Formula; Space group; Functional; Surface formation energy [J/m²]
Th2Cr2LaN6 (101); I4/mmm, no. 139; PBEsol; 1.39